With MACE-MPA-0 (machine-learned potential), we obtain for CaZn2GaAl (space group Imm2) a formation energy of -0.3 eV/atom.
With DFT (LDA), we obtain for Au2 Ga1 In3 Ti2 (space group Fmmm) (remark: doubtful: it includes the strain energy of another functional's geometry) a formation energy of -0.3 eV/atom.
Calculations on Au1 Ti2 V1 (space group Ama2) with BEEF-vdW yield a formation energy of -0.2 eV/atom.
Calculations on Cd3 Se2 Te2 Zn1 (space group R3m) with DFT-PBEsol yield a formation energy of -0.5 eV/atom.
Calculations on Ag2 Sr1 Zn3 (space group P6/mmm) with vdW-DF-cx yield a formation energy of -0.2 eV/atom.
Calculations on ordered ZnSe0.5Te0.5 (space group R3m) with hybrid DFT (HSE06) (remark: doubtful: it includes the strain energy of another functional's geometry) yield a formation energy of -0.7 eV/atom.
Calculations on Cd1 Hg1 Se5 Zn3 (space group Imm2) with DFT-PBEsol yield a formation energy of -0.5 eV/atom.
With rVV10, we obtain for VMo3S2Se6 (space group P3m1) a formation energy of -0.7 eV/atom.
Calculations on Al2 Cu1 Ni1 (space group P4/mmm) with RPA@r²SCAN yield a formation energy of -0.4 eV/atom.
Calculations on Ca1 Cl4 Cu2 (space group P-42m) with PET-OMAD-S (machine-learned potential) yield a formation energy of -1.2 eV/atom.
With rMS-RPBEl, we obtain for Ge1 S1 Y1 (space group P4/nmm) a formation energy of -1.4 eV/atom.
With hybrid DFT (HSE06), we obtain for Ga2 Pd1 Sr1 Zn1 (space group I-4m2) a formation energy of -0.6 eV/atom.
With vdW-DF-cx, we obtain for Sr4SiGeO8 (space group F222) (remark: doubtful: it includes the strain energy of another functional's geometry) a formation energy of -2.9 eV/atom.
With DFT (r2SCAN), we obtain for In2AlSb3 (space group P3m1) a formation energy of -0.2 eV/atom.
Calculations on Li1 Ni9 Pd2 (space group P-3m1) with PET-OMat-S (machine-learned potential) yield a formation energy of 0.0 eV/atom.
With DFT-PBEsol, we obtain for Y4Ti4Ga3Ge (space group I4mm) a formation energy of -0.5 eV/atom.